Computed values

- reaction N2H4* + F* → NH2NH* + HF* on Ir(211) precovered with 12.8 F per nm², slab area 1.09 × 10⁻¹⁴ cm² per cell: r2SCAN+rVV10//rev-vdW-DF2 (remark: the same calculation in rev-vdW-DF2 missed its lab check on clean surfaces' barriers; the layer rearranges into a higher form than its reference, and a lower one may exist; it binds differently on the clean surface) change in transition-state energy from the clean surface, with both energies relative to the gas 0.32 eV
- the reaction CH3CH2OH* → CH3CHOH* + H* on Ru(0001) precovered with 0.6 cymene per nm², 1.59 nm² cell, cymene: p-cymene: RPBE//rev-vdW-DF2 (remark: the clean surface's cell may differ in width) change in transition-state energy from the clean surface, with both energies relative to the gas 0.12 eV
- reaction Rh(acac)(cod)* → Rh(acac)* + cod* on Rh(211) precovered with 7.9 O per nm², 1.78 nm² cell, acac: acetylacetonate, cod: 1,5-cyclooctadiene: rev-vdW-DF2 (remark: this method missed its lab check on clean surfaces' barriers; the surface itself rearranges; the clean surface was searched harder than the layer; DFT didn't follow the whole path; it binds differently on the clean surface) change in transition-state energy from the clean surface, with both energies relative to the gas 2.65 eV
- reaction Mo((CH3)3CN)2Cl2* + B* → Mo((CH3)3CN)2Cl* + BCl* on Mo(110) precovered with 24.0 B per nm², slab area 1.75 × 10⁻¹⁴ cm² per cell: RPBE//rev-vdW-DF2 (remark: the barrier may be far too high, as the path may not begin at the reactant's lowest pose; the search may have missed a lower arrangement of the layer; the clean surface was searched harder than the layer; the clean surface's cell may differ in width) change in transition-state energy from the clean surface, with both energies relative to the gas 1.34 eV